First-principles data

Cs3RbAg2Bi2 (Pm), neutral Ar interstitial, 32-atom cell, from the pure elements | AM05 (remark: doubtful: it includes the strain energy of another functional's geometry) | formation enthalpy: 0.9 eV
Sr2Rh3Pt (R-3m), neutral Sr vacancy, 24-atom cell, from the pure elements | r2SCAN+D3(BJ)-ATM | formation enthalpy: 3.3 eV
Ti2WIn (No. 123), neutral missing Ti atom, relative to the pure elements, supercell of 32 atoms | DFT-PBEsol | formation enthalpy: 3.2 eV
CuS2 (Pa-3), neutral Cu vacancy, 24-atom cell, S-rich | MACE-MPA-0 (machine-learned potential) | formation enthalpy: 0.6 eV
LaIrSiP (P4/nmm), neutral P vacancy, 32-atom cell, from the pure elements | rSCAN (remark: doubtful: it includes the strain energy of another functional's geometry) | formation enthalpy: 1.9 eV
TaWMoP3 (Pmm2), neutral P vacancy (site 6 of 6), 48-atom cell, from the pure elements | SevenNet-l3i5 (machine-learned potential) | formation enthalpy: 2.2 eV
ZnGa2S2Te2 (No. 1), neutral Ga antisite on the Zn site, relative to the pure elements, supercell of 35 atoms | PET-OMAD-S+D3(BJ) (machine-learned potential) | formation enthalpy: 0.6 eV
BaMgPdZn (No. 160), neutral Pd interstitial, relative to the pure elements, supercell of 32 atoms | DFT-HSE06 (remark: doubtful: it includes the strain energy of another functional's geometry) | formation enthalpy: -0.5 eV
NbTi3O8 (No. 12), neutral O interstitial, relative to the pure elements, supercell of 36 atoms | r2SCAN+rVV10 | formation enthalpy: -1.3 eV
GeSi2 (No. 53), neutral missing Si atom (next to 1 Ge and 3 Si), Si-rich limit, 24-atom supercell | DFT-HSE06 (remark: doubtful: it includes the strain energy of another functional's geometry) | formation enthalpy: 3.2 eV
SrBi2Al2O7 (No. 155), neutral missing O atom (2-fold site), relative to the pure elements, supercell of 48 atoms | DFT-HSE06 | formation enthalpy: 5.9 eV
Hf3GeO8 (P2/m), neutral Ge-on-Hf antisite (site 2 of 2), 24-atom cell, from the pure elements | LAK (remark: doubtful: it includes the strain energy of another functional's geometry) | formation enthalpy: 6.8 eV
In7As3Sb4 (No. 8), neutral missing In atom (site 6 of 7), relative to the pure elements, supercell of 42 atoms | r2SCAN+D4 (remark: doubtful: it includes the strain energy of another functional's geometry) | formation enthalpy: 2.6 eV
TmBi2O4Cl (P4/mmm), neutral Cl vacancy, 32-atom cell, from the pure elements | DFT-PBEsol | formation enthalpy: 2.5 eV
In6Se3S2 (No. 12), neutral S interstitial, relative to the pure elements, supercell of 33 atoms | MS0 (remark: doubtful: it includes the strain energy of another functional's geometry) | formation enthalpy: -0.1 eV
In2AlSb3 (No. 59), neutral F interstitial, relative to the pure elements, supercell of 24 atoms | DFT (LDA) | formation enthalpy: -3.4 eV
LaRhNiSnSb (No. 129), neutral Rh antisite on the Sb site, relative to the pure elements, supercell of 30 atoms | DFT-r2SCAN | formation enthalpy: 2.6 eV
ordered GaP0.8Sb0.2 (No. 82), neutral O interstitial, relative to the pure elements, supercell of 30 atoms | DFT-PBEsol | formation enthalpy: -1.5 eV
Al2S3 (I41md), neutral S vacancy (2-fold site), 40-atom cell, S-rich | r2SCAN+D3(BJ)-ATM | formation enthalpy: 3.7 eV
Sr2Mg3GaSn4 (No. 115), neutral Sr antisite on the Mg site (5-fold site), relative to the pure elements, supercell of 30 atoms | DFT-PBEsol | formation enthalpy: 0.6 eV
In4NAs2Sb (No. 160), neutral missing In atom (next to 1 As and 3 Sb), relative to the pure elements, supercell of 32 atoms | MACE-MPA-0 (machine-learned potential) | formation enthalpy: 0.6 eV
Sb3AsTe3 (No. 12), neutral Te antisite on the Sb site (site 3 of 3), relative to the pure elements, supercell of 42 atoms | r2SCAN+D3(BJ)+SOC (remark: doubtful: it includes the strain energy of another functional's geometry) | formation enthalpy: 1.0 eV
RhCu7 (No. 225), neutral Rh antisite on the Cu site (next to 12 Cu), Rh-rich limit, 32-atom supercell | DFT (LDA) (remark: doubtful: it includes the strain energy of another functional's geometry) | formation enthalpy: 0.5 eV
CaAg2Si2 (I4/mmm), neutral Ag-on-Ca antisite, 25-atom cell, from the pure elements | DFT-r2SCAN | formation enthalpy: 3.6 eV
Zr4InN3 (No. 194), neutral In interstitial, relative to the pure elements, supercell of 48 atoms | PET-MAD-S 1.6 (machine-learned potential) | formation enthalpy: 3.1 eV
Ca2Pt3Cu (No. 166), neutral missing Cu atom, relative to the pure elements, supercell of 24 atoms | DFT-HSE06 (remark: doubtful: it includes the strain energy of another functional's geometry) | formation enthalpy: 1.3 eV
TiNb2Ru6Al3 (No. 139), neutral missing Ru atom (next to 4 Al, 2 Nb and 2 Ti), relative to the pure elements, supercell of 24 atoms | DFT-HSE06 (remark: doubtful: it includes the strain energy of another functional's geometry) | formation enthalpy: 2.9 eV
La2Pd4P3 (C2), neutral P-on-Pd antisite (4-fold site), 36-atom cell, from the pure elements | DFT-r2SCAN | formation enthalpy: 2.2 eV
Ta2NbC3 (P-3m1), neutral C vacancy (site 3 of 3), 48-atom cell, from the pure elements | optB88-vdW (remark: doubtful: it includes the strain energy of another functional's geometry) | formation enthalpy: 0.8 eV
CoAu3Al6 (No. 156), neutral Co antisite on the Au site (next to 7 Al), relative to the pure elements, supercell of 40 atoms | DFT-PBEsol (remark: doubtful) | formation enthalpy: -0.8 eV
MgGeP2O8 (No. 12), neutral missing Ge atom, relative to the pure elements, supercell of 48 atoms | PET-OMat-S (machine-learned potential) | formation enthalpy: 10.2 eV
Cd2HgZn3Se6 (No. 156), neutral Zn interstitial, relative to the pure elements, supercell of 36 atoms | DFT (LDA) (remark: doubtful: it includes the strain energy of another functional's geometry) | formation enthalpy: 1.6 eV